Calculated properties

WC predicts that Ga₂AlN₂P (P3m1) (remark: doubtful: it includes the strain energy of another functional's geometry) has a formation energy from the elements of -0.64 eV per atom.

DFT-PBEsol gives smithsonite (ZnCO3) (R-3c) (+1.5% biaxial strain in the (0001) plane) a perpendicular strain ε_⊥ along the (0001) normal of -1.533 %.